Calculated properties

When ordered W<sub>0.25</sub>Mo<sub>0.75</sub>Se<sub>0.5</sub>Te<sub>1.5</sub> (P3m1) (+3% uniaxial deformation along [1-100]) is calculated with rev-vdW-DF2, the unit-cell parameter a is 3.550 angstrom, the c-axis length is 27.43 angstrom, the mass per unit volume is 7.880 g/cm3, the mean NN distance is 2.674 angstrom, the shortest Te–X distance (X in the first shell) is 2.720 angstrom and the largest Te–ligand distance in the first coordination shell is 2.754 angstrom. When an atomically thin sheet of SnSO<sub>4</sub> (-0.5% in-plane biaxial strain) is calculated with PBE, the E<sub>vac</sub> − E<sub>VBM</sub> is 8.01 eV. We ran PBE on RbCsTeI<sub>6</sub> (F-43m) and found that its atomic volume is 48.0 Å³ per atom. When ordered Mg<sub>0.5</sub>Zn<sub>0.5</sub>Se<sub>0.75</sub>Te<sub>0.25</sub> (Pm) is calculated with vdW-DF, the average electron effective mass is 0.13 m₀.